crystal  case  method  closest approach of the molecule's C to any surface Ti atom [Å]  closest approach of the molecule's O to any surface Ti atom [Å]  largest C-O bond stretch on adsorption [%]  Bader net charge of the adsorbate [e]
bare (100) face of TiN  tricarbonyl(1,3-cyclohexadiene)ruthenium adsorbed, slab cell with a surface area of 1.16 nm²  r²SCAN+rVV10  2.14  2.12  8  -1.13